First-principles data

Within r²SCAN+D3(BJ), Ge₃Ga₃Sb₃SeS₂ (space group #157) ([112̄0] axis strained uniaxially by +2%) is found to have an energy difference ΔE with respect to the unstrained lattice of 2.618 meV/atom and a uniaxial stress (tension positive) of 1.587 GPa.